Simulation summary

Q: What does harmonic transition-state theory on rev-vdW-DF2 give for the bond-breaking step that turns adsorbed BBB into adsorbed B2 plus boron adatom on Al/Co-terminated CoAl(110) (remark: this method missed its lab check on barriers; the saddle has no imaginary mode on a rigid slab)?
A: The 200 °C forward rate constant, log10(k/s⁻¹) is 0.7, the 300 °C forward rate constant, log10(k/s⁻¹) is 2.8 and the 400 °C forward rate constant, log10(k/s⁻¹) is 4.3.

Task: estimate the LAK with a full core hole on r²SCAN geometries result for an O atom (neighbours Ga at 1.82 Å (which has 4 O), Zn at 1.95 Å (4 O), In at 2.16 Å (5 O)) in amorphous phase of In-Ga-Zn-O with 1:1:4 cation stoichiometry (undefected host, quenched structure no. 3, broadening width 1 eV, energies corrected to reproduce the experimental peak in ZnO) (remark: such values missed their lab check; a learned potential made the glass).
Answer: E_onset (O K-edge, σ = 0.25 Mb) 531.84 eV, O K-edge XAS centroid (528–548 eV) 538.42 eV, energy position of peak 1 of 4 in the O K-edge X-ray absorption near-edge structure 533.2 eV, energy position of oxygen K-edge XANES peak 2 of 4 535.9 eV, O K-edge photoabsorption peak location (no. 3 of 4) 542.9 eV and O K-edge XAS peak position (4th of 4 peaks) 545.9 eV

Q: What does r2SCAN give for an In atom (with a share of the trapped electrons; neighbours O at 2.08, 2.09, 2.27 and 2.31 Å; nearest metal In at 2.83 Å; 2.79 Å from the defect) at interstitial H (charge -1; as a hydroxyl; nearest metals In at 2.6 Å, In at 2.7 Å, In at 2.8 Å, In at 2.8 Å and In at 3.1 Å) in amorphous In2O3 (remark: a learned potential made the glass; it may ionize in a larger cell; metals trap two of the electrons, and in HSE06 such forms are almost never as stable as charge +1; includes a lasting rearrangement of the glass)?
A: The Δns in the atomic sphere relative to the same atom without the defect is 0.09.

Q: What does r²SCAN + T-matrix and Boltzmann transport give for a substitutional Se dopant in Ge (charge state +1, 1 unpaired electron, free-carrier scattering neglected, defect concentration 1 × 10²⁰ cm⁻³) (remark: this method missed its lab check on dopants that give free carriers; leaves out scattering by the defect's spin or reorientation; sensitive to a small gap between the defect's levels)?
A: The lattice thermal conductivity reduction at room temperature is 39 % and the increase in inverse thermal conductivity at room temperature is 11 m K/kW.

Task: estimate the RPBE//r²SCAN+rVV10 result for the reaction PH2C(CH3)3(g) → PHC(CH3)3* + H* (dissociative adsorption; PHC(CH3)3 goes to the Ga atom and H to the As atom) at a threefold atom at the trench's edge and the dimer atom that it bears (bare Ga and bare As) on clean GaAs(001)-β2(2×4) (2.55 nm² cell) (remark: r2SCAN+rVV10 missed its lab check on barriers).
Answer: activation energy with respect to the adsorbed reactant 1.17 eV, energy of the transition state above the separated reactants 0.89 eV and ΔE‡_rev 0.51 eV

Task: estimate the r²SCAN on r²SCAN+rVV10 geometries result for intact adsorbed CO on bare α-Al2O3(0001) (coverage 0.73 per nm²).
Answer: adsorbate-induced vacuum level shift relative to the adsorbate-free surface -0.36 eV

Q: What does DD-PBE0 give for H interstitial in amorphous In-Ga-Zn-O (In:Ga:Zn = 3:2:1) (structure 7, 174 atoms per cell) (remark: a learned potential made the glass; not checked against measurements)?
A: The charge transition level ε(+1/-1) below the CBM using the lowest-energy site of each charge state (-1 state restricted to the hydride) is -0.75 eV and the Ec − E(+1/-1), lowest-energy site for each charge state is -0.28 eV.

Q: What does LAK on r²SCAN geometries give for an O atom (bonded to 3 In and 1 Zn at 1.94 to 2.24 Å) in amorphous In-Zn oxide (In:Zn = 2:1) (defect-free, quenched sample 2) (remark: such values missed their lab check; a learned potential made the glass)?
A: The ¹⁷O quadrupolar coupling constant C_Q is -1.62 MHz.

Q: What does transition-state theory on rev-vdW-DF2//r²SCAN+rVV10 give for HfI4 adsorbed on a full inhibitor layer of (dimethylamino)trimethylsilane (bound by SiMe3(NMe2) → SiC5H14N* + ½ H2; 1.9 per nm²), less one molecule per cell, on bare ruthenium(0001) (1.57 nm² supercell, gas pressure 10 Pa) (remark: not checked against measurements; with estimated vibrations)?
A: The log10 of the fractional coverage of physisorbed or chemisorbed intact molecules in equilibrium with the gas at 250 °C, not counting reactions is 0.0.

Q: What does r²SCAN+rVV10 with HSE06 band edges give for a substitutional B impurity at the Ge site in α-GeTe (R3m) (remark: spin-orbit coupling matters here, and is left out; a charge may not be stable; this method missed its lab check)?
A: The (0/-1) CTL above the VBM is 0.66 eV and the (0/-1) CTL below the CBM is 0.06 eV.

Q: What does r2SCAN give for B interstitial at the 90° Shockley partial dislocation in Si (Fd-3m) (Burgers vector 1/6⟨112⟩, line along ⟨110⟩, glide plane (111), core structure: glide set, with the double-period reconstruction, one defect per 15.4 Å of line) (remark: this method missed its lab check; the core shifts or is rebuilt, so it depends on the defects' spacing)?
A: The defect–dislocation interaction energy at EF = Eg/2 above the VBM, attraction counted as positive, charge 0 at the core and +1 in bulk is 2.01 eV, the defect–dislocation binding energy for q = 0, positive for attraction is 2.31 eV and the defect–dislocation binding energy for q = -1, positive for attraction is 2.37 eV.

Q: What does transition-state theory on rev-vdW-DF2//r²SCAN+rVV10 give for the etch step *ReF3 + *F → ReF4(g) (the Re is an adatom, and takes F from the terrace) on Re(0001) whose terrace holds 3.8 F atoms per nm² (surface unit cell of 1.05 nm²) (remark: not checked against measurements; a structure isn't fully relaxed; the path was followed in a higher electronic state; the products lie above the transition state)?
A: The log10 of the kinetic constant in s⁻¹ for going from an intermediate over the transition state at 25 °C is 2.2, the log10 of the kinetic constant in s⁻¹ for going from an intermediate over the transition state at 250 °C is 6.9 and the log10 of the kinetic constant in s⁻¹ for going from an intermediate over the transition state at 600 °C is 9.4.